formula & symmetry & case & expt. & functional & remark & result \\
\hline
GeSiO4 & P-6m2 & - & - & PBEsol & - & average electron effective mass 0.52 m_e \\
In3GaSb4 & R3m & - & - & PBEsol & - & ΔHf -0.07 eV atom⁻¹ \\
AsIn5P4 & I-4, #82 & external pressure of 6 GPa & - & GFN1-xTB (tight binding) & - & cell volume per atom 24.9 Å3/atom \\
gallium telluride (GaTe) & - & isolated sheet, ε_biax = +1.5% in plane & - & r2SCAN & without LO-TO splitting & highest-frequency Γ mode without LO–TO splitting 281 cm⁻¹ \\
CGe4Si5 & R3m, #160 & - & - & r2SCAN & - & cell volume per atom 19.1 Å3/atom \\
Cr2MnNiO6 & R3, #146 & - & - & PBE+U & - & largest on-site spin moment 3.450 μB \\
Al3GaN4 & P-4m2, #115 & -3.6% biaxial (110) strain at constant perpendicular cell length & - & CHGNet 0.3.0 (machine-learned potential) & - & softest optical mode frequency at q = 0 (negative if unstable) 152.7 cm⁻¹ \\
In2GeSiO7 & Cm & -1% uniaxial strain along [010] & - & HSE06@PBE & - & theoretical band gap Eg 4.25 eV \\
cadmium gallate spinel & - & (001) in-plane biaxial strain of +1% & - & PBEsol & - & E_strain 0.808 meV/atom; average in-plane stress (tensile positive) 1.330 GPa \\
AgCo & P-6m2, #187 & uniaxial strain ∥ [11-20]: -1% & - & EAM (force field) & - & E_strain 0.654 meV/atom; σ (uniaxial, tension positive) -1.483 GPa \\
CoH3Sn & Cmcm, #63 & - & - & LDA & - & theoretical band gap Eg 0.00 eV \\
AlB5N6 & Amm2, #38 & - & - & PET-OMat-S+D3(BJ) (machine-learned potential) & - & cell volume per atom 9.4 Å3/atom \\
O9TeW2 & Imma, #74 & Imma-ordered, unlike-pair fraction 44% & - & HSEsol & doubtful: it includes the strain energy of another functional's geometry & energy difference ΔE with respect to the Cmmm ordered configuration -8.035 meV/atom \\
AlAs6Ga5 & P3m1, #156 & - & - & SevenNet-l3i5 (machine-learned potential) & - & ΔHf -0.36 eV atom⁻¹ \\
InGaSb2 & P3m1 & -4.5% uniaxial strain along [0001] & - & PBEsol & - & ⟨ε⊥⟩ 1.097 % \\
N2TaW & P3m1, #156 & fixed MoWN2 cell & - & LDA & - & electronic density of states near the Fermi level (within about 0.4 eV) 0.360 states/eV per atom \\
Al2O6SnSr & R32, #155 & external pressure of 7.5 GPa & - & PBE0@PBE & - & theoretical minimum direct band gap 2.993 eV \\
Ag2GePbSe4 & I-4, #82 & - & - & PBEsol & - & cell volume per atom 27.9 Å3/atom \\
zirconium titanate (ZrTiO4) & Pmma, #51 & uniaxial strain ∥ [010]: +0.75% & - & PET-MAD-S 1.6+D3(BJ) (machine-learned potential) & - & cell volume per atom 12.8 Å3/atom \\
Ag2AuBi2 & Cmce, #64 & +2.4% biaxial (100) strain at constant perpendicular cell length & - & r2SCAN & - & E_strain 12.51 meV/atom; average in-plane stress (tensile positive) 3.280 GPa \\
AlC2Ta3 MAX phase & - & - & density = 12.2 g/cm³ (theoretical density from lattice parameters), a = 3.09, c = 19.16 Å & PBE & - & mass per unit volume 12.28 g/cm³; mean nearest-neighbour distance 2.310 angstrom; lattice parameter along the a axis 3.102 angstrom; length of lattice vector c 19.27 angstrom; average distance from the Ta site to its first coordination shell 2.208 angstrom \\
O8Si3Zr & P-4m2, #115 & - & - & PET-MAD-S 1.6 (machine-learned potential) & - & cell volume per atom 9.9 Å3/atom \\
CuLa2S6Ti & Fm-3m, #225 & - & - & PBE & - & electronic density of states near the Fermi level (within about 0.2 eV) 0.291 states/eV per atom \\
strontium selenide (SrSe) & Fm-3m, #225 & fixed SrTe cell & unstrained SrSe (6-coordinated): bulk modulus = 45.2 GPa & LDA & - & bulk modulus K 19 GPa \\
Hf2O8TiV & P2, #3 & uniaxial strain ∥ [010]: +1.2% & - & MACE-MPA-0 (machine-learned potential) & - & cell volume per atom 13.0 Å3/atom \\
C8Si7Zr & P3m1, #156 & - & - & HSE06@PBE & - & theoretical minimum direct band gap 1.413 eV \\
Al7Ni & P-6m2, #187 & (0001) in-plane biaxial strain of +1.5% & - & PET-OMat-S (machine-learned potential) & - & E_strain 2.796 meV/atom; average in-plane stress (tensile positive) 1.756 GPa \\
IrNb2Si4Zr & Pm, #6 & - & - & LDA & - & electronic density of states near the Fermi level (within about 0.2 eV) 0.568 states/eV per atom \\
Ge2NbSi2Ti3 & Pm, #6 & - & - & PBE & - & density of states at the Fermi level 0.638 states/eV per atom \\
F6LuSc & P2/m, #10 & fixed YLuF6 cell & - & PBEsol & - & mean nearest-neighbour distance 2.195 angstrom; mean Sc-site bond distance (CN = 8) 2.223 angstrom \\
CuO & P4/nmm & - & - & LDA & - & electronic density of states near the Fermi level (within about 0.4 eV) 0.463 states/eV per atom \\
TiMoN & I-4m2 & +0.8% biaxial strain in the (001) plane & - & PBE & - & cell volume per atom 12.2 Å3/atom \\